{"compound": "low-density a-InGaZnO₄ (ρ = 5.24 g/cm³)", "system": "H atom (neighbours Zn at 1.64 Å (which has 3 O), In at 1.96 Å (5 O); nearest O at 2.74 and 2.74 Å) at interstitial H (charge -1; as H on metal; nearest metals Zn at 1.6 Å, In at 2.0 Å, Ga at 2.9 Å, Ga at 3.1 Å and In at 3.3 Å)", "method": "LAK on r²SCAN geometries", "remark": "such values missed their lab check, which had only other elements; a learned potential made the glass; usually not the lowest form at this charge", "NQCC C_Q for ²H [MHz]": 0.065, "asymmetry parameter η of the electric field gradient tensor": 0.32}
{"compound": "clean RuAl(110) slab", "system": "surface Ru atom (bonded to 6 Al and 4 Ru, and to Cl of the adsorbate; 0.1 Å above the adsorbate-free surface's top heavy atom) beside reacted HCl (split into Cl (on Al and Ru) and H (on Ru)), adsorption density 1.00 nm⁻²", "method": "RPBE ΔSCF on r²SCAN+rVV10 geometries", "remark": "its lab check passed, but had no case like this; other products may be lower", "Ru 3d5/2 relative binding energy (substrate line set to zero) [eV]": -0.01}
{"compound": "rutile TiO2 with 1 Si for Ti in 8 formula units", "system": "(110) film clamped to the lattice of SnO2, space group P1, the ideal rutile cell's axes a ≤ b", "method": "DFT (PBEsol)", "remark": "the same calculation in PBEsol on the r2SCAN+rVV10 structure missed its lab check; for one orientation of the dopants", "electronic contribution to the permittivity along a": 5.83, "optical dielectric constant along the b axis": 5.74, "optical permittivity ε_∞ along c": 6.26}
{"compound": "self-standing TiO₂(001) film of 6 cationic layers derived from the bulk brookite structure", "system": "indexed with a = 9.2 Å, b = 5.4 Å, c = 5.1 Å, coverage of 2 HF per 50 Å² on each surface", "method": "LDA on r²SCAN+rVV10 geometries", "remark": "not checked against measurements", "surface formation energy (mean of both faces, relative to the crystal and free HF at 0 K) [J m-2]": 0.00, "[E(slab + n HF) − E(bare slab) − n E(HF)]/n [eV]": -2.066}
{"compound": "removal of one oxygen atom from an isolated RuOF₄ molecule to leave RuF₄", "method": "r²SCAN-D4//ωB97X-D3(BJ)", "remark": "not checked against measurements", "bond dissociation energy at 0 K [eV]": 3.79}
{"compound": "Ti(NH2)Cl4 adsorbed on N/Ti-terminated TiN(100)", "method": "rev-vdW-DF2", "d_min(Ti–N), adsorbate Ti to surface N [Å]": 2.15, "shortest Ti(adsorbate)–Ti(surface) bond length [Å]": 3.09, "d_min(Cl–Ti), adsorbate Cl to surface Ti [Å]": 2.45, "d_min(N–Ti), adsorbate N to surface Ti [Å]": 2.11, "length of the longest Ti-Cl bond within the adsorbed species [Å]": 2.46, "length of the Ti–N bond in the adsorbed state [Å]": 2.08}
{"compound": "gaseous Nb(NtBu)H3", "system": "name: (tert-butylimido)trihydridoniobium", "method": "binary-encounter-Bethe (BEB) theory on Hartree-Fock orbitals with an ωB97M-V threshold", "remark": "not checked against measurements; Hartree-Fock's electronic state may differ from DFT's", "total electron-impact ionization cross section Q_ion(70 eV) [Å²]": 18.4, "total electron-impact ionization cross section Q_ion(100 eV) [Å²]": 17.9, "total electron-impact ionization cross section Q_ion(200 eV) [Å²]": 14.1, "total electron-impact ionization cross section Q_ion(500 eV) [Å²]": 8.25, "total electron-impact ionization cross section Q_ion(1000 eV) [Å²]": 4.99}
{"compound": "diamond-cubic C Σ3 (771)/(113)[1-10] ATGB", "method": "HSE06 hybrid DFT", "remark": "not checked against measurements; a lower structure may exist; may depend on the cell's size", "E_GB [J m-2]": 2.326}
{"compound": "4H-SiC", "system": "fluorine-vacancy pair (FC–VSi), 4H polytype, charge -2, spin 1/2, on the hexagonal site of Si and the quasi-cubic site of C, about C1 symmetry, nucleus: C with 4 Si at 1.88 to 1.92 Å, 2.91 Å from the atom with the most spin", "method": "r²SCAN on HSE06 geometries", "spin density integrated over the atom's Voronoi cell [electrons]": 0.036}
{"compound": "interstitial H in amorphous In-Ga-Zn oxide (In:Ga:Zn = 4:1:1)", "system": "mean over O sites bonded to 1 In + 1 Ga + 2 Zn", "method": "r2SCAN meta-GGA", "remark": "a learned potential made the glass; not checked against measurements", "relative site energy versus the average O site (q = +1) [eV]": 0.01}
{"compound": "isolated Mo adatom on Ta(110) with 25% Au in the top layer", "method": "RPBE", "remark": "the same calculation in r2SCAN+rVV10 missed its lab check on metal adatoms; the added element's arrangement is assumed", "adatom adsorption energy, E_ads = E(slab+atom) − E(slab) − E(atom) [eV]": -4.358}
{"compound": "HfSiO₄", "space_group": "I4₁/amd", "system": "missing hafnium atom (VHf), charge -1, spin 1/2, about C1 symmetry, nucleus: O with 1 Si at 1.63 Å and 2 Hf at 2.11 to 2.33 Å, 2.74 Å from the atom with the most spin", "method": "PBEsol on HSE06 geometries", "remark": "this charge is never the stable one", "¹⁷O isotropic hyperfine coupling constant [MHz]": -4.50, "¹⁷O dipolar hyperfine coupling T (A∥ = a_iso + 2T) [MHz]": -7.91, "¹⁷O quadrupole coupling constant [MHz]": 2.56, "spin density integrated over the atom's Voronoi cell [electrons]": 0.048}
{"compound": "fcc Cu", "system": "v(Cu)-mediated Pd(Cu) diffusion, path: the lowest for long-range travel", "method": "DFT (PBEsol)", "remark": "a rival form or path lies close; this method missed its lab check", "activation volume for migration (positive when the barrier increases with pressure) [Å3]": 0.9, "strain derivative of the migration barrier for biaxial strain in the (111) plane (tensile positive), minimum over orientations [meV/%]": -36, "rate of change of the diffusion barrier with equibiaxial tensile strain in the (111) plane, highest value over orientations [meV/%]": 12, "lower limit over orientations of the slope of hopping barrier versus tensile strain, uniaxial loading along [100] [meV/%]": -67, "highest change in migration barrier per unit tensile strain over all orientations, uniaxial stress along [100] [meV/%]": 31}
{"compound": "AlMe3 adsorbed on fluorinated wurtzite ZnO(10-10), with 11.9 F per nm²", "system": "coverage 0.75 per nm², intact", "method": "HSE06-D3//r²SCAN+rVV10", "remark": "not checked against measurements; the surface is metastable, as it has a lower form; a bond of the surface opens", "E_ad with ½ E(Al2Me6) as the gas-phase reference [eV]": -1.08}
{"compound": "amorphous InGaZnO_x (In/Ga/Zn molar ratio 2/2/1)", "system": "O atom (bonded to 1 In and 2 Zn; 2.73 Å from the defect) at interstitial H (charge -1; as a hydroxyl; nearest metals Ga at 2.4 Å, Zn at 2.4 Å, Ga at 2.6 Å, In at 2.8 Å and Zn at 2.9 Å)", "method": "LAK on r²SCAN geometries", "remark": "such values missed their lab check; a learned potential made the glass; it may ionize in a larger cell; metals trap two of the electrons, and in HSE06 such forms are almost never as stable as charge +1", "C_Q(¹⁷O) [MHz]": 4.75}
{"compound": "gaseous InHMe2", "system": "name: hydridodimethylindium", "method": "ωB97M-V//ωB97X-D3(BJ)", "E(cation, optimized) − E(cation, neutral geometry) [eV]": -0.99}
{"compound": "alpha-Al₂O₃", "space_group": "R-3c", "system": "carbon-vacancy pair (CAl–VO), charge 0, spin 1/2, about C1 symmetry, nucleus: O with 1 C at 1.47 Å and 3 Al at 1.94 to 2.13 Å, 1.47 Å from the atom with the most spin", "method": "r²SCAN on HSE06 geometries", "remark": "this charge is never the stable one; in a test radical the isotropic part was over 25% off the all-electron value", "¹⁷O isotropic hyperfine coupling constant [MHz]": -17.6, "¹⁷O dipolar hyperfine coupling T (A∥ = a_iso + 2T) [MHz]": -7.71}
{"compound": "β-Si₃N₄", "space_group": "P6₃/m", "system": "carbon-carbon pair (CN–CSi), charge -3, C1 symmetry, local vibrational mode: the highest of 2 found about its light atoms, mainly a stretch of C-C", "method": "RPBE at r²SCAN's lattice", "remark": "further local modes may be missing", "harmonic vibrational frequency [cm⁻¹]": 1452}
{"compound": "the reaction CF2CO* → CF2* + CO* on Ir(211)", "method": "r²SCAN+rVV10//rev-vdW-DF2", "remark": "not checked against measurements", "ΔE_rxn (species adsorbed separately) [eV]": -1.66}
{"compound": "polar orthorhombic (Pca21) ZrO2 with N on 3.12% of the anion sites and H on 3.12% of the anion sites", "system": "stress-free, Zr32O60N2H2 cell", "method": "r²SCAN+rVV10", "direction-averaged clamped-strain static permittivity": 24.9, "ε_a at fixed strain (static, long axis)": 21.5, "static dielectric constant along b at fixed strain": 25.6, "κ along the polar axis c (static, fixed strain)": 27.6}
{"compound": "2H-WSe2", "space_group": "P63/mmc", "system": "vacancy of Se next to interstitial H, 2H polytype, at the measured lattice, charge +1", "method": "r2SCAN meta-GGA", "mean Bader charge on 3 W atoms at 2.2 Å from the defect centre [e]": 1.05, "Q_Se (Bader, single atom at r = 3.1 Å from the defect centre) [e]": -0.49, "mean Bader charge on 6 Se atoms at 3.2 Å from the defect centre [e]": -0.53, "mean Bader charge on 2 W atoms at 4.0 Å from the defect centre [e]": 1.08, "mean Bader charge on 3 Se atoms at 4.0 Å from the defect centre [e]": -0.54, "mean Bader charge on 5 Se atoms at 4.4 Å from the defect centre [e]": -0.50}
{"compound": "electron-attachment-induced fragmentation of vapor-phase PH(SiH₃) into P(SiH₃)⁻ and neutral H", "method": "CCSD(T)//ωB97X-D3(BJ)", "remark": "not checked against measurements", "E_th (thermochemical, 0 K) [eV]": 1.59}
{"compound": "the 180° domain wall on (010) in polar orthorhombic (Pca21) HfO2", "system": "with the tetragonal pattern kept and the polar layers in register, strained across the polar axis by 0% along a and -1.5% along b", "method": "DFT (PBEsol)", "remark": "not checked against measurements", "domain-wall energy [mJ/m²]": 436, "E_b for whole-wall migration by one step, oxygen staying within its cation tetrahedron [mJ/m²]": 75.8, "polarization jump across the domain wall, O kept within its cation tetrahedron [μC/cm²]": 113.5}
{"compound": "gas-phase dissociative electron attachment e⁻ + BMeI2 → BMeI⁻ + I", "method": "PBE0-D3(BJ)//ωB97X-D3(BJ)", "remark": "not checked against measurements", "E_th (thermochemical, 0 K) [eV]": 2.66}